the orthorhombic silicon disulfide (010)/cubic germanium(100) heterojunction was studied in r2SCAN+rVV10 with HSE06 band edges, where its valence offset (film less substrate) equals -2.76 eV and its conduction offset (film less substrate) equals 0.443 eV.
P4/mbm RbAlF4(100) on 4H SiC(10-10), fit 2 was studied in r2SCAN+rVV10 with HSE06 band edges, where its valence offset (film less substrate) equals -5.80 eV and its conduction offset (film less substrate) equals 0.718 eV.
Within r2SCAN+rVV10 with HSE06 band edges, the tetragonal silver indium sulfide (101)/titanium dioxide (110) [P42/mnm] heterojunction is found to have a valence offset (film less substrate) of 2.31 eV and a conduction offset (film less substrate) of 0.391 eV.
Pnma GdGaO3(001) on P-3m1 CaMg2Bi2(10-11) was studied in r2SCAN+rVV10 with HSE06 band edges (remark: 4f levels left out), where its valence offset (film less substrate) equals -4.50 eV and its conduction offset (film less substrate) equals 0.751 eV.
the α-GaF3(10-14)/cubic barium stannate (110) heterojunction was studied in r2SCAN+rVV10 with HSE06 band edges, where its valence offset (film less substrate) equals -3.40 eV and its conduction offset (film less substrate) equals 1.78 eV.
Within r2SCAN+rVV10 with HSE06 band edges, the cubic gallium antimonide (110)/trigonal silica(10-10) heterojunction, coincidence cell 3 is found to have a valence offset (film less substrate) of 4.10 eV and a conduction offset (film less substrate) of -3.15 eV.
C2/c SrSiO3(100) on Fm-3m K2S(110), fit 2 was studied in r2SCAN+rVV10 with HSE06 band edges, where its valence offset (film less substrate) equals -2.46 eV and its conduction offset (film less substrate) equals 0.638 eV.
Within r2SCAN+rVV10 with HSE06 band edges, the cubic cadmium sulfide (110)/cubic gallium arsenide (110) heterojunction is found to have a valence offset (film less substrate) of -1.43 eV and a conduction offset (film less substrate) of -0.623 eV.
Within r2SCAN+rVV10 with HSE06 band edges, the tetragonal barium tritelluride (100)/rhombohedral RbPrSe2(0001) heterojunction (remark: 4f levels left out) is found to have a valence offset (film less substrate) of -0.586 eV and a conduction offset (film less substrate) of -1.72 eV.
Within r2SCAN+rVV10 with HSE06 band edges, the rhombohedral RbLuSe2(0001)/tetragonal copper indium diselenide (110) heterojunction, coincidence cell 2 is found to have a valence offset (film less substrate) of 1.12 eV and a conduction offset (film less substrate) of 3.03 eV.
Within r2SCAN+rVV10 with HSE06 band edges, the cubic rubidium selenide (110)/tetragonal PZT 50/50 (100) [perovskite (110)] heterojunction is found to have a valence offset (film less substrate) of 0.857 eV.
Within r2SCAN+rVV10 with HSE06 band edges, the orthorhombic ruthenium diphosphide (001)/anosovite-type tantalum(V) nitride (001) heterojunction, coincidence cell 2 is found to have a valence offset (film less substrate) of 1.45 eV and a conduction offset (film less substrate) of 0.256 eV.